Ce$_2$CuPtIn (No. 26); HSE12s (remark: doubtful: it includes the strain energy of another functional's geometry); enthalpy of mixing ΔH$_{mix}$ from the P4/mbm end members Ce$_2$Pt$_2$In and Ce$_2$Cu$_2$In: -34.78 meV atom⁻¹